| formula | symmetry | functional | result |
|---|---|---|---|
| LaCuHf₂N₄ | Cmcm | r2SCAN shifted to the HSE06 gap | calculated absorption edge offset above E_g 0.10 eV; threshold energy for direct absorption of 10 per micrometer 1.95 eV; absorption coefficient at 589 nm from direct transitions 10 per μm; maximum theoretical PV efficiency for a 0.5-micrometer-thick absorber (direct absorption only) 27.4 % |
| C₁₅H₁₂MoN₂O₆ | P1̄ | r2SCAN+rVV10 shifted to the HSE06 gap | calculated absorption edge offset above E_g 0.05 eV; threshold energy for direct absorption of 10 per micrometer 2.04 eV; maximum theoretical PV efficiency for a 0.5-micrometer-thick absorber (direct absorption only) 23.6 % |
| Na₃Sr₃TcO₈ | R3̄m | r2SCAN shifted to the HSE06 gap | calculated absorption edge offset above E_g 0.02 eV; threshold energy for direct absorption of 10 per micrometer 2.00 eV; absorption coefficient at 589 nm from direct transitions 17 per μm; maximum theoretical PV efficiency for a 0.5-micrometer-thick absorber (direct absorption only) 23.7 % |
| TlInAt₂ | R3̄m | r2SCAN+rVV10 shifted to the HSE06 gap | calculated absorption edge offset above E_g 0.08 eV; threshold energy for direct absorption of 10 per micrometer 2.41 eV; absorption coefficient at 589 nm from direct transitions 4.5 per μm; maximum theoretical PV efficiency for a 0.5-micrometer-thick absorber (direct absorption only) 28.4 % |
| CsVH2Br8 | P-1 | r2SCAN+rVV10 shifted to the HSE06 gap | calculated absorption edge offset above E_g 0.03 eV; threshold energy for direct absorption of 10 per micrometer 1.45 eV; absorption coefficient at 589 nm from direct transitions 29 per μm; maximum theoretical PV efficiency for a 0.5-micrometer-thick absorber (direct absorption only) 32.5 % |
| PuTiCl₆ | C2/m | r2SCAN+U+rVV10 shifted to the HSE06 gap | calculated absorption edge offset above E_g 0.21 eV; threshold energy for direct absorption of 10 per micrometer 3.59 eV; absorption coefficient at 589 nm from direct transitions 0.00 per μm; maximum theoretical PV efficiency for a 0.5-micrometer-thick absorber (direct absorption only) 6.8 % |
| Tl₅At₂F₃ | C2/m | r2SCAN+rVV10 shifted to the HSE06 gap | calculated absorption edge offset above E_g 0.56 eV; threshold energy for direct absorption of 10 per micrometer 2.92 eV; absorption coefficient at 589 nm from direct transitions 0.00 per μm; maximum theoretical PV efficiency for a 0.5-micrometer-thick absorber (direct absorption only) 6.6 % |
| CsTl₂Bi₂Cl₉ | P3̄m1 | r2SCAN shifted to the HSE06 gap + SOC | calculated absorption edge offset above E_g 0.18 eV; threshold energy for direct absorption of 10 per micrometer 3.03 eV; absorption coefficient at 589 nm from direct transitions 0.00 per μm; maximum theoretical PV efficiency for a 0.5-micrometer-thick absorber (direct absorption only) 7.4 % |
| Li2Ba2CeS5 | C2/m | r2SCAN shifted to the HSE06 gap | calculated absorption edge offset above E_g 0.33 eV; threshold energy for direct absorption of 10 per micrometer 2.95 eV; absorption coefficient at 589 nm from direct transitions 0.00 per μm; maximum theoretical PV efficiency for a 0.5-micrometer-thick absorber (direct absorption only) 10.9 % |
| Sn₂TeSe₆ | C2/m | r2SCAN+rVV10 shifted to the HSE06 gap | calculated absorption edge offset above E_g 0.78 eV; threshold energy for direct absorption of 10 per micrometer 1.71 eV; absorption coefficient at 589 nm from direct transitions 31 per μm; maximum theoretical PV efficiency for a 0.5-micrometer-thick absorber (direct absorption only) 9.4 % |
| ThPuBr₆ | R3̄ | r2SCAN+rVV10 shifted to the HSE06 gap | calculated absorption edge offset above E_g 0.00 eV; threshold energy for direct absorption of 10 per micrometer 1.37 eV; absorption coefficient at 589 nm from direct transitions 18 per μm; maximum theoretical PV efficiency for a 0.5-micrometer-thick absorber (direct absorption only) 32.9 % |
| Fe₆O₇F₅ | P1 | r2SCAN+U shifted to the HSE06 gap | calculated absorption edge offset above E_g 0.23 eV; threshold energy for direct absorption of 10 per micrometer 2.19 eV; absorption coefficient at 589 nm from direct transitions 5.5 per μm; maximum theoretical PV efficiency for a 0.5-micrometer-thick absorber (direct absorption only) 20.8 % |
| Na5BiSe4 | Immm | r2SCAN+rVV10 shifted to the HSE06 gap | calculated absorption edge offset above E_g 0.23 eV; threshold energy for direct absorption of 10 per micrometer 2.84 eV; absorption coefficient at 589 nm from direct transitions 0.00 per μm; maximum theoretical PV efficiency for a 0.5-micrometer-thick absorber (direct absorption only) 17.1 % |
| ZnGa2Te2S2 | C2 | r2SCAN+rVV10 shifted to the HSE06 gap | calculated absorption edge offset above E_g 0.67 eV; threshold energy for direct absorption of 10 per micrometer 2.98 eV; absorption coefficient at 589 nm from direct transitions 0.34 per μm; maximum theoretical PV efficiency for a 0.5-micrometer-thick absorber (direct absorption only) 12.9 % |
| BaTeSe₃ | Pnma | r2SCAN+rVV10 shifted to the HSE06 gap | calculated absorption edge offset above E_g 0.41 eV; threshold energy for direct absorption of 10 per micrometer 2.48 eV; absorption coefficient at 589 nm from direct transitions 0.14 per μm; maximum theoretical PV efficiency for a 0.5-micrometer-thick absorber (direct absorption only) 14.3 % |
| TaSe₄Cl₆ | P1̄ | r2SCAN+rVV10 shifted to the HSE06 gap | calculated absorption edge offset above E_g 0.52 eV; threshold energy for direct absorption of 10 per micrometer 2.64 eV; absorption coefficient at 589 nm from direct transitions 1.3 per μm; maximum theoretical PV efficiency for a 0.5-micrometer-thick absorber (direct absorption only) 13.9 % |
| Na2HgAuBr6 | P1 | r2SCAN+rVV10 shifted to the HSE06 gap | calculated absorption edge offset above E_g 0.06 eV; threshold energy for direct absorption of 10 per micrometer 1.32 eV; absorption coefficient at 589 nm from direct transitions 0.00 per μm; maximum theoretical PV efficiency for a 0.5-micrometer-thick absorber (direct absorption only) 11.0 % |
| BiCoIrO₆ | P4₂nm | r2SCAN+U shifted to the HSE06 gap | calculated absorption edge offset above E_g 0.17 eV; threshold energy for direct absorption of 10 per micrometer 1.22 eV; absorption coefficient at 589 nm from direct transitions 33 per μm; maximum theoretical PV efficiency for a 0.5-micrometer-thick absorber (direct absorption only) 25.4 % |
| RbAuI₃ | C2/m | r2SCAN+rVV10 shifted to the HSE06 gap | calculated absorption edge offset above E_g 0.07 eV; threshold energy for direct absorption of 10 per micrometer 1.18 eV; absorption coefficient at 589 nm from direct transitions 35 per μm; maximum theoretical PV efficiency for a 0.5-micrometer-thick absorber (direct absorption only) 27.4 % |
| RbAg₂PSe₃S | Cm | r2SCAN+rVV10 shifted to the HSE06 gap | calculated absorption edge offset above E_g 1.03 eV; threshold energy for direct absorption of 10 per micrometer 3.04 eV; absorption coefficient at 589 nm from direct transitions 0.00 per μm; maximum theoretical PV efficiency for a 0.5-micrometer-thick absorber (direct absorption only) 6.6 % |
| TlMnCrO₆ | C2 | r2SCAN+U shifted to the HSE06 gap | calculated absorption edge offset above E_g 0.08 eV; threshold energy for direct absorption of 10 per micrometer 1.41 eV; absorption coefficient at 589 nm from direct transitions 36 per μm; maximum theoretical PV efficiency for a 0.5-micrometer-thick absorber (direct absorption only) 31.1 % |
| CsNa₂Bi | Pmmn | r2SCAN+rVV10 shifted to the HSE06 gap | calculated absorption edge offset above E_g 0.26 eV; threshold energy for direct absorption of 10 per micrometer 1.81 eV; absorption coefficient at 589 nm from direct transitions 18 per μm; maximum theoretical PV efficiency for a 0.5-micrometer-thick absorber (direct absorption only) 12.2 % |
| WSe₂ | P6̄m2 | r2SCAN shifted to the HSE06 gap + SOC | calculated absorption edge offset above E_g 0.14 eV; threshold energy for direct absorption of 10 per micrometer 2.27 eV; absorption coefficient at 589 nm from direct transitions 6.3 per μm; maximum theoretical PV efficiency for a 0.5-micrometer-thick absorber (direct absorption only) 25.7 % |
| CsMgZn₃P₃ | Pmm2 | r2SCAN shifted to the HSE06 gap | calculated absorption edge offset above E_g 1.02 eV; threshold energy for direct absorption of 10 per micrometer 3.16 eV; absorption coefficient at 589 nm from direct transitions 0.59 per μm; maximum theoretical PV efficiency for a 0.5-micrometer-thick absorber (direct absorption only) 14.5 % |